At the r²SCAN+rVV10 level, HoSmRb2Se4 (#10) (remark: 4f levels left out) shows a theoretical bandgap of 2.19 eV. At the r²SCAN level, BiSrO2Br (#63) shows a B/G of 1.93, a longitudinal acoustic velocity of 3.38 km s⁻¹, a shear-wave speed cs of 1.87 km s⁻¹, a Debye sound velocity vD of 2.08 km s⁻¹, a T_Debye of 224 K and a minimum lattice thermal conductivity of 0.52 W/(m K). At the r²SCAN level, GaZn (#63) shows a Zn 3d PDOS at EF (states/eV/Zn atom) of 0.009, a Ga 4s PDOS at EF (states/eV/Ga atom) of 0.093 and a Ga 4p PDOS at EF (states/eV/Ga atom) of 0.25. According to r²SCAN, Rh3SmSi2 (#191) has a N(EF) of 0.24 per eV per atom. According to r²SCAN, Al4AgLaGe2 (#166) has an imaginary part of the interband dielectric function at 0.5 eV of 27, an imaginary part of the interband dielectric function at 0.75 eV of 17, an imaginary part of the interband dielectric function at 1 eV of 18, an imaginary part of the interband dielectric function at 1.25 eV of 16, an imaginary part of the interband dielectric function at 1.5 eV of 16 and an imaginary part of the interband dielectric function at 2 eV of 23. According to r²SCAN+U, VZrSr2O6 (#14) has a mean atomic volume of 12.7 Å^3/atom. At the r²SCAN level, Al10Si2O19 (#36) shows an electron band mass of 0.54 mₑ. According to r²SCAN+rVV10, Ba2UTiS6 (C2/m) has a magnetic moment at the U site of 1.44 μ_B and a magnetic moment at the Ti site of 0.47 μ_B. According to r²SCAN, Zn4Rh3Ni (#123) has a per-atom electron population of the occupied Ni(3d) states of 9.1, a band center ε_3d − EF of occupied Ni states of -1.50 eV, a per-atom electron population of the occupied Rh(4d) states of 8.7, a band center ε_4d − EF of occupied Rh states of -2.00 eV, a per-atom electron population of the occupied Zn(3d) states of 10 and a band center ε_3d − EF of occupied Zn states of -6.86 eV. At the r²SCAN level, Al2PrSi2 (#164) shows a mean Bader basin volume V_Bader of Pr of 21.8 Å³, a mean Bader basin volume V_Bader of Al of 8.7 Å³ and a mean Bader basin volume V_Bader of Si of 33.7 Å³. At the GW (G0W0 from HSE06) level, In2Cu2Se3S (#5) shows a renormalisation factor Z at the valence-band maximum of 0.74 and a QP renormalization factor Z_CBM of 0.79. According to r²SCAN+U, FeSrF6 (#2) has a hole mass mh at 10 degrees from [011] of 1.2 mₑ and a hole mass mh at 23 degrees from [1−11] of 4.0 mₑ.